formula, symmetry, functional, elastic tensor component C12 [GPa], elastic tensor component C13 [GPa], elastic tensor component C33 [GPa], elastic tensor component C44 [GPa], maximum spin magnetic moment on a single atom [μ_B], VRH Poisson's ratio
Cu2FeRh, "P4/mmm, no. 123", DFT-r2SCAN, 183.9, 152.6, 232.6, 100.0, 3.336, 0.346